r²SCAN predicts that Ca3U2PuN6 (#12) has a g(EF) of 0.36 per eV per atom.
HSE06 predicts that Li2PaBr6 (#162) has a computed minimum vertical gap between the valence and conduction bands of 3.33 eV.